- Si(111) surface with every top-layer Si atom singly H-terminated, reaction Si-H* + HfCl4 → Si-HfCl3* + HCl (ligand exchange on a hydrogen-ended surface), cell cross-section 1.15 nm² parallel to the surface: r2SCAN+rVV10 ZPE(TS) − ZPE(adsorbed state) -0.06 eV, zero-point vibrational energy (ZPVE) correction to the TS energy, relative to the separated reactants -0.05 eV, change in the pre-reaction adsorption energy on including ZPE 0.00 eV, ZPE correction to the reaction energy, separated reactants → separated products -0.04 eV
- bare siloxane-terminated α-quartz SiO$_{2}$(0001), reaction H2S → SH* + H* (dissociative adsorption), calculated in a cell of 1.44 square nanometers: r2SCAN+rVV10 (remark: the saddle covers only part of the step; the saddle may be that of another motion) ZPE contribution to E$_{a}$ (from the adsorbed state) 0.08 eV, ZPE contribution to the barrier height measured from the separated reactants 0.11 eV
- Si0.5Ge0.5(100)-(2×1), with one H on each dimer atom, etch step (*Si)2SiF2 + HF(g) → (*Si)SiF3 + *SiH (HF breaking the Si-Si back bond; once the site has reacted with 1 HF), at the Si that starts bonded to F at 1.60, F at 1.61, Si at 2.34 and Si at 2.35 Å, whose 2.35 Å bond breaks, 1.22 nm² cell: r2SCAN+rVV10 (remark: one random arrangement of the alloy) zero-point vibrational energy (ZPVE) correction to the barrier height from the adsorbed state -0.13 eV, zero-point vibrational energy (ZPVE) contribution to the transition state energy relative to isolated reactants -0.07 eV, ZPE(adsorbed reactant state) − ZPE(separated reactants) 0.06 eV, vibrational zero-point correction to the product energy with respect to the infinitely separated reactants 0.03 eV
- Ge(110), with one H on each top Ge atom, etch step (*Ge)(*GeH)2GeH + HF(g) → (*Ge)(*GeH)GeHF + *GeH2 (HF breaking the Ge-Ge chain bond), 1.36 nm² cell: r2SCAN+rVV10 zero-point vibrational energy (ZPVE) correction to the barrier height from the adsorbed state -0.10 eV, zero-point vibrational energy (ZPVE) contribution to the transition state energy relative to isolated reactants -0.06 eV, ZPE(adsorbed reactant state) − ZPE(separated reactants) 0.04 eV, vibrational zero-point correction to the product energy with respect to the infinitely separated reactants 0.02 eV
- otherwise clean GaAs(111)A-2×2, reaction H* + H* → H2(g) (recombinative desorption) at two bonded surface atoms (Ga-H and As-H), 1.66 nm² cell: r2SCAN+rVV10 zero-point energy correction to the activation energy -0.09 eV, ΔE$_{ZPE}$ of the reaction, with the products at infinite separation -0.12 eV
- hydroxylated monoclinic HfO$_{2}$(001) with 7.6×10¹⁴ cm⁻² bridging OH groups, reaction O-H* + MoO2Cl2 → O-MoO2Cl* + HCl (first ligand exchange), cell cross-section 1.06 nm² parallel to the surface: r2SCAN+rVV10 ZPE(TS) − ZPE(adsorbed state) -0.13 eV, zero-point vibrational energy (ZPVE) correction to the TS energy, relative to the separated reactants -0.08 eV, change in the pre-reaction adsorption energy on including ZPE 0.04 eV, ZPE correction to the reaction energy, separated reactants → separated products -0.12 eV